Simulation summary

| Compound | System | Functional | Remark | ¹⁷O quadrupolar coupling constant C_Q [MHz] | Electric-field-gradient (EFG) asymmetry η |
|---|---|---|---|---|---|
| low-density amorphous structure of InGaZnO4 at 4.75 grams per cubic centimetre | O atom (bonded to 1 Ga and 3 Zn; 3.69 Å from the defect) at interstitial H (charge -1; as a hydroxyl; nearest metals Zn at 2.4 Å, Zn at 2.4 Å, Zn at 2.5 Å, Zn at 2.5 Å and Ga at 2.6 Å) | DFT-r2SCAN | such values missed their lab check; a learned potential made the glass; it may ionize in a larger cell; metals trap two of the electrons, and in HSE06 such forms are almost never as stable as charge +1 | 1.94 | 0.38 |